We ran r²SCAN on Cr3Mn (Cmcm) (remark: doubtful: it includes the strain energy of another functional's geometry) and found that its E_form is 0.3 eV atom⁻¹.
We ran r²SCAN-L on Na2YScTe4 (P2/m) and found that its E_form is -1.4 eV atom⁻¹.
We ran HSE on Mn4C3O (Cmmm) (remark: doubtful: it includes the strain energy of another functional's geometry) and found that its E_form is 0.0 eV atom⁻¹.
When MgAu2SiSe4 (I-42m) is calculated with GGA-PBEsol, the E_form is -0.4 eV atom⁻¹.
We ran rMS-RPBEl on U2Hf (P6/mmm) and found that its E_form is 0.1 eV atom⁻¹.
When LaIn2O4 (Cmcm) is calculated with r²SCAN, the E_form is -2.2 eV atom⁻¹.
When Rh2CoNiAl4 (P4/mmm) is calculated with RPA@r²SCAN, the E_form is -0.8 eV atom⁻¹.
We ran MACE-MPA-0 (machine-learned potential) on Lu2Pd3ZnSi4 (P-4m2) and found that its E_form is -0.7 eV atom⁻¹.
When WPdNi2Ge2 (P4mm) is calculated with optPBE-vdW (remark: doubtful: it includes the strain energy of another functional's geometry), the E_form is -0.1 eV atom⁻¹.
When Zr2Pd2InAs (I-42d) is calculated with mBEEF, the E_form is -0.9 eV atom⁻¹.
We ran TM on CrAu3 (Pm-3m) (remark: doubtful: it includes the strain energy of another functional's geometry) and found that its E_form is 0.1 eV atom⁻¹.
When Cu5HF4 (R-3m) is calculated with GGA-PBEsol, the E_form is -0.7 eV atom⁻¹.
We ran r²SCAN on K6H4ClF (C2/m) and found that its E_form is -1.0 eV atom⁻¹.
We ran LDA on Sn3Ge3S2Te4 (Pm) (remark: doubtful: it includes the strain energy of another functional's geometry) and found that its E_form is -0.3 eV atom⁻¹.
When Cu2CdSnSe4 (Pmm2) is calculated with TM (remark: doubtful: it includes the strain energy of another functional's geometry), the E_form is -0.3 eV atom⁻¹.
We ran r²SCAN on Hf2ZrVO8 (P-42m) and found that its E_form is -3.5 eV atom⁻¹.